At the r2SCAN meta-GGA level, triclinic Al1 Cu5 Pt4 (No. 2) shows a reflectivity (450 nm) of 57 %, a reflectivity (550 nm) of 60 %, a reflectivity (633 nm) of 60 % and a reflectivity (650 nm) of 61 %. At the r2SCAN meta-GGA level, L12 ScGa3 (Pm-3m) shows a reflectivity (450 nm) of 70 %, a reflectivity (550 nm) of 70 %, a reflectivity (633 nm) of 67 % and a reflectivity (650 nm) of 67 %. According to r2SCAN meta-GGA, Pd2Cu3Au3 (Immm) has a reflectivity (450 nm) of 54 %, a reflectivity (550 nm) of 62 %, a reflectivity (633 nm) of 67 % and a reflectivity (650 nm) of 67 %. At the r2SCAN meta-GGA level, tetragonal Al1 Ni6 Zn1 (No. 123) shows a reflectivity (450 nm) of 62 %, a reflectivity (550 nm) of 66 %, a reflectivity (633 nm) of 67 % and a reflectivity (650 nm) of 68 %. According to r2SCAN meta-GGA, hexagonal Fe6 Sc1 Sn6 (No. 191) has a reflectivity (450 nm) of 49 %, a reflectivity (550 nm) of 52 %, a reflectivity (633 nm) of 53 % and a reflectivity (650 nm) of 53 %. At the r2SCAN meta-GGA level, cubic Cs2 Np1 O6 Sr1 (No. 225) shows a reflectivity (450 nm) of 24 %, a reflectivity (550 nm) of 17 %, a reflectivity (633 nm) of 13 % and a reflectivity (650 nm) of 13 %. According to r2SCAN meta-GGA, cubic Ca12 Sn1 Zn6 (No. 204) has a reflectivity (450 nm) of 58 %, a reflectivity (550 nm) of 58 %, a reflectivity (633 nm) of 66 % and a reflectivity (650 nm) of 68 %. According to r2SCAN meta-GGA, rhombohedral Ta6 V7 (No. 166) has a reflectivity (450 nm) of 61 %, a reflectivity (550 nm) of 61 %, a reflectivity (633 nm) of 60 % and a reflectivity (650 nm) of 60 %. At the r²SCAN+rVV10 level, monoclinic Pd1 Se6 Ti2 (No. 12) shows a reflectivity (450 nm) of 39 %, a reflectivity (550 nm) of 38 %, a reflectivity (633 nm) of 38 % and a reflectivity (650 nm) of 38 %. At the r2SCAN meta-GGA level, SrYPt4Si4 (P4mm) shows a reflectivity (450 nm) of 33 %, a reflectivity (550 nm) of 52 %, a reflectivity (633 nm) of 57 % and a reflectivity (650 nm) of 59 %. At the r2SCAN meta-GGA level, tetragonal Ag2 Cu1 Zn5 (No. 139) shows a reflectivity (450 nm) of 64 %, a reflectivity (550 nm) of 65 %, a reflectivity (633 nm) of 71 % and a reflectivity (650 nm) of 72 %. According to r2SCAN meta-GGA, orthorhombic Ga1 Mg2 Zn2 (No. 71) has a reflectivity (450 nm) of 74 %, a reflectivity (550 nm) of 69 %, a reflectivity (633 nm) of 74 % and a reflectivity (650 nm) of 73 %.